{"formula": "rhombohedral bismuth selenide", "sg": "R3̄m", "case": "Hf-on-Bi substitution", "xc": "r2SCAN+rVV10", "distance from the Hf atom to its nearest neighbour, Se (charge +1) [Å]": 2.67, "displacement of the Hf atom from the lattice site (charge +1) [Å]": 0.18}